DFT results

[SevenNet-0+D3(BJ) (machine-learned potential)] In4Se3S (P1, no. 1) (remark: doubtful: it relaxed to a cell whose proportions differ from the given one's by over 8%): bulk modulus = 31 GPa
[HSE12] Cu2CdIn2Se5(010) surface (Cm, no. 8), 4.1 Å film: computed smallest direct gap = 2.134 eV
[PET-OMAD-S (machine-learned potential)] Ga3Al5P5As3 (Cm, no. 8), substitutional cadmium on the gallium site (CdGa) (site 3 of 3), 1 in 6: substitution energy = 1.3 eV
[HSE06] MnPd6In (P4/mmm, no. 123), substitutional thallium on the indium site (TlIn), 1 in 4: density of states within about 0.4 eV of the Fermi level = 0.461 states/eV per atom, spin polarisation near the Fermi level = -28.73 %, net spin moment of the cell = 20.89 μB, largest spin moment on one atom = 4.461 μB
[r2SCAN] CaBiO3 (R3, no. 146), substitutional tellurium on the bismuth site (TeBi) (site 1 of 2), 1 in 6: net spin moment of the cell = 1 μB, largest spin moment on one atom = 0.186 μB
[PET-MAD-S 1.6+D3(BJ) (machine-learned potential)] CsMgTlCl6 (P312), (11-20) surface, 9.9 Å film: surface energy = 0.3 J/m²
[HSE06] MgCdSSe (P3m1, no. 156), substitutional antimony on the sulfur site (SbS) (site 3 of 3), 1 in 9: substitution energy = 3.5 eV
[LDA] TiSn2PtS8 (P2/m, no. 10), neutral missing sulfur atom (VS) (next to 2 Sn and 1 Ti), 24-atom cell: density of states within about 0.4 eV of the Fermi level = 0.162 states/eV per atom
[rev-vdW-DF2] Ta2Al (I41/amd, no. 141), substitutional tungsten on the tantalum site (WTa) (next to 6 Al and 6 Ta), 1 in 16 (remark: doubtful: it includes the strain energy of another functional's geometry): substitution energy = 0.7 eV
[HSEsol] ScInZnSe3 (P21/m), (010) surface, 3.9 Å film (remark: doubtful: it includes the strain energy of another functional's geometry): surface energy = 0.4 J/m²
[WC] MgScS2 (R-3m), (11-20) surface, 9.0 Å film (remark: doubtful: it includes the strain energy of another functional's geometry): surface energy = 1.1 J/m²
[r2SCAN] SrCuSn2 (Cmcm, no. 63): density of states within about 0.2 eV of the Fermi level = 0.315 states/eV per atom
[mTASK] BaAlGaB2O7 (R3): onset of strong absorption (10 per μm) = 8.683 eV, reflectance at 589 nm = 3.590 %, refractive index at 589 nm = 1.468, extinction coefficient at 589 nm = 0.000, refractive index at 193 nm = 1.570, extinction coefficient at 193 nm = 0.000
[r2SCAN] RuBiPb (Fdd2, no. 43): density of states within about 0.4 eV of the Fermi level = 0.664 states/eV per atom, shear modulus (Hill average) = 36.70 GPa, Young's modulus (Hill average) = 95.49 GPa, Poisson's ratio (Hill average) = 0.301, longitudinal speed of sound in a polycrystal = 3.315 km/s, transverse speed of sound in a polycrystal = 1.768 km/s
[r2SCAN] Ir3Cu (P4/mmm, no. 123), substitutional rhodium on the iridium site (RhIr) (next to 12 Ir), 8.33% Rh: lattice constant a = 2.716 Å, lattice constant c = 7.358 Å, mean distance from the doped site to its 12 nearest neighbours = 2.690 Å, change in volume per atom = -0.300 %
[r2SCAN] TaV4S8 (C2/m, no. 12): net magnetic moment = 0.5 μB per atom
[optB88-vdW] ScZnIn2, (001) surface slab, about 7 Å thick ({0001} on the underlying hexagonal axes), with Mg for the outermost In: density of states within about 0.2 eV of the Fermi level = 0.746 states/eV per atom
[PBEsol] zinc blende SiGe, substitutional copper on the silicon site (CuSi), 1 in 27: computed gap between filled and empty levels = 0.000 eV
[DD-RSH-CAM] InGa3P2Sb2 (C2, no. 5): computed band gap = 1.0 eV
[HISS] TaZnAl2 (P4/mmm, no. 123), substitutional molybdenum on the tantalum site (MoTa), 1 in 8: density of states within about 0.4 eV of the Fermi level = 0.324 states/eV per atom
[PBEsol] AgTl2AsSe4 (P1, no. 1): lattice constant a = 6.421 Å, lattice constant b = 6.456 Å, lattice constant c = 6.459 Å
[PET-OMAD-S+D3(BJ) (machine-learned potential)] Ag2CuPS4(100) surface (I-4, no. 82), 11.1 Å film: surface energy = 0.8 J/m²
[LDA] MnSnSe4 (C2/m, no. 12): volume = 22 Å³ per atom
[r2SCAN] Hf5ZrC2N4 (P-3m1, no. 164), neutral missing hafnium atom (VHf) (site 1 of 3), 36-atom cell: density of states within about 0.4 eV of the Fermi level = 0.181 states/eV per atom